DFT results

RPBE//rev-vdW-DF2 run on dissociation of adsorbed SiH₂I₂ into adsorbed SiHI₂ and H on the Cl-covered, Si-terminated NbSi₂(101̄2) surface (9.1 Cl nm⁻²), supercell area of 1.53 nm² (remark: the surface itself rearranges; the layer rearranges into a lower form than its reference; it may split as it lands; the layer has a lower arrangement that the search missed; counts from the reactant's rearranged layer; the top may be too high, as its layer is in a higher form than the reactant's; the search may have missed a lower arrangement of the layer; may include a further rebuilding of the surface; the reactant is unbound in this method, so this means little) finished: intrinsic activation energy of the surface step, from the adsorbed reactant = 2.56 eV
RPBE//rev-vdW-DF2 run on the reaction CHC(O)CO* → CHC(C)O* + O* on Ir(100) finished: intrinsic activation energy of the surface step, from the adsorbed reactant = 0.92 eV
RPBE//rev-vdW-DF2 run on loss of one H atom from adsorbed CH₃CH(CH₃)OH to the Mo(110) surface, leaving CH₃C(CH₃)OH* and H*, at a C₆H₆ precoverage of 1.7 per nm², supercell area of 1.75 nm² (remark: the reactant is unbound in this method, so this means little) finished: intrinsic activation energy of the surface step, from the adsorbed reactant = 1.12 eV
optB88-vdW//rev-vdW-DF2 run on loss of one H atom from adsorbed HN(CH₃)₂ to the surface, forming N(CH₃)₂* and H*, on Al-terminated NiAl(100) (remark: the same calculation in rev-vdW-DF2 missed its lab check) finished: intrinsic activation energy of the surface step, from the adsorbed reactant = 0.72 eV, transition-state level on the energy profile, with the gas-phase reactant as zero = -0.73 eV
r2SCAN+rVV10//rev-vdW-DF2 run on the reaction AlI* → Al* + I* on Al-terminated Al3Ta(110) precovered with 17.2 Al per nm², 1.4 nm² cell (remark: the same calculation in rev-vdW-DF2 missed its lab check on clean surfaces' barriers; the surface itself rearranges) finished: intrinsic activation energy of the surface step, from the adsorbed reactant = 0.78 eV, Ea,rev (from separately adsorbed products) = 0.57 eV, transition-state level on the energy profile, with the gas-phase reactant as zero = -1.45 eV
optB88-vdW//rev-vdW-DF2 run on reaction Rh(MeCp)(chd)* → Rh(cyclo[CH2CHCHCHCHCH])(MeCp)* + H* on Rh(211) precovered with 1.7 (MeCp) per nm², 1.78 nm² cell, chd: 1,3-cyclohexadiene (remark: the same calculation in rev-vdW-DF2 missed its lab check on clean surfaces' barriers; an adsorbed state may be short-lived; the layer has a lower arrangement that the search missed; the barrier may be too high, as the path starts above the reactants' lowest state; the saddle has no imaginary mode on a rigid slab; DFT didn't follow the whole path) finished: intrinsic activation energy of the surface step, from the adsorbed reactant = 1.23 eV
r2SCAN+rVV10//rev-vdW-DF2 run on decomposition of adsorbed Ti(cyclo[CCHCHCHCH]) to an adsorbed titanium atom and adsorbed cyclo[CCHCHCHCH] on the TiN(100) surface terminated by both nitrogen and titanium (remark: the same calculation in rev-vdW-DF2 missed its lab check) finished: intrinsic activation energy of the surface step, from the adsorbed reactant = 3.20 eV
r2SCAN+rVV10//rev-vdW-DF2 run on SiBr₂CH₃(ads) → CH₃(ads) + SiBr₂(ads) on Mo₅Si₃(110) with Si termination (remark: the same calculation in rev-vdW-DF2 missed its lab check) finished: intrinsic activation energy of the surface step, from the adsorbed reactant = 1.19 eV
optB88-vdW//rev-vdW-DF2 run on H₂O* → OH* + H* on Ru(0001) precovered with 1.3 cod nm⁻², 1.59 nm² cell, cod: 1,5-cyclooctadiene (remark: the same calculation in rev-vdW-DF2 missed its lab check on clean surfaces' barriers) finished: intrinsic activation energy of the surface step, from the adsorbed reactant = 0.74 eV, Ea,rev (from separately adsorbed products) = 1.22 eV
r2SCAN+rVV10//rev-vdW-DF2 run on the reaction SiH3CH3* → SiH2CH3* + H* on Co/Si-terminated CoSi(100) precovered with 13.7 Si per nm², 1.17 nm² cell (remark: the same calculation in rev-vdW-DF2 missed its lab check on clean surfaces' barriers; the slab's lower magnetic state isn't used) finished: intrinsic activation energy of the surface step, from the adsorbed reactant = 0.59 eV, Ea,rev (from separately adsorbed products) = 1.67 eV, transition-state level on the energy profile, with the gas-phase reactant as zero = 0.27 eV
optB88-vdW//rev-vdW-DF2 run on the reaction Ru(chd)(CO)3* → Ru(cyclo[CH2CHCHCHCHCH])(CO)3* + H* on Al-terminated RuAl(100) precovered with 1.9 CH3CH(CH2)CH3 per nm², 1.61 nm² cell, chd: 1,3-cyclohexadiene (remark: the same calculation in rev-vdW-DF2 missed its lab check on clean surfaces' barriers) finished: intrinsic activation energy of the surface step, from the adsorbed reactant = 1.23 eV
rev-vdW-DF2 run on elementary step Ta(CH₃O)₂(NH₂)(ad) → Ta(CH₃O)₂(ad) + NH₂(ad) on ε-TaN(101̄1) terminated by N atoms (remark: this method missed its lab check) finished: intrinsic activation energy of the surface step, from the adsorbed reactant = 0.63 eV
r2SCAN+rVV10//rev-vdW-DF2 run on dissociation of adsorbed Ni(CH₂CHCH₂)₂ into Ni(CH₂CHCH₂)(CH₂CCH₂)* and H* on Ni-terminated δ-Ni₂Si(100) (lattice parameters b < a < c) bearing 5.7 Cl atoms per nm², supercell area of 1.05 nm² (remark: the same calculation in rev-vdW-DF2 missed its lab check on clean surfaces' barriers; the layer rearranges into a higher form than its reference, and a lower one may exist; DFT didn't follow the whole path) finished: intrinsic activation energy of the surface step, from the adsorbed reactant = 1.14 eV, transition-state level on the energy profile, with the gas-phase reactant as zero = -0.87 eV
rev-vdW-DF2 run on reaction Mo(N(CH3)2)4(NH3)* → Mo(N(CH3)2)3(NH3)* + N(CH3)2* on Mo/N-terminated β-Mo2N(001) (remark: this method missed its lab check; only an estimate, as no saddle converged) finished: intrinsic activation energy of the surface step, from the adsorbed reactant = 0.17 eV
optB88-vdW//rev-vdW-DF2 run on reaction Al(CH3CH(CH2)CH3)F2* → Al(CH3CH(CH2)CH3)F* + F* on Al-terminated D023-ZrAl3(110) (remark: the same calculation in rev-vdW-DF2 missed its lab check) finished: intrinsic activation energy of the surface step, from the adsorbed reactant = 0.47 eV, transition-state level on the energy profile, with the gas-phase reactant as zero = -1.73 eV
rev-vdW-DF2 run on decomposition of adsorbed SiCl₃OCH(CH₃)₂ to adsorbed CH₃CH(CH₃)O and adsorbed SiCl₃ on Si/Ti-terminated Ti₅Si₃(0001) (remark: this method missed its lab check; the program warned about an electronic state; only an estimate, as no saddle converged) finished: intrinsic activation energy of the surface step, from the adsorbed reactant = 0.93 eV, transition-state level on the energy profile, with the gas-phase reactant as zero = -1.64 eV